{"formula": "AgCuO2", "sg": "Pmna", "xc": "HSE06 hybrid DFT", "remark": "doubtful: the run may have ended in a false, metastable or unconverged electronic or spin state", "calculated VBM–CBM gap [eV]": 0.00}
{"formula": "Ni2CuGa", "sg": "No. 123", "xc": "PET-OMat-S (machine-learned potential)", "remark": "without LO-TO splitting", "highest Γ-point phonon frequency [1/cm]": 267}
{"formula": "CsSrP", "sg": "No. 166", "xc": "r2SCAN meta-GGA", "ΔHf [eV atom⁻¹]": -0.58}
{"formula": "SrMnRhP2", "sg": "No. 119", "xc": "PET-OMat-S (machine-learned potential)", "bulk modulus K [GPa]": 75}
{"formula": "HfNi3", "sg": "No. 221", "xc": "HSE06 hybrid DFT", "V/N [Å³ per atom]": 12.6}
{"formula": "GaB2", "sg": "P6/mmm", "xc": "HSE06 hybrid DFT", "lowest zone-centre optic mode frequency (negative when imaginary) [1/cm]": 110.4}
{"formula": "CsCl-type ZnMn", "xc": "HSE06 hybrid DFT", "remark": "without LO-TO splitting", "highest Γ-point phonon frequency [1/cm]": 201}
{"formula": "BeSiP2", "sg": "No. 33", "xc": "HISS", "bulk modulus K [GPa]": 106}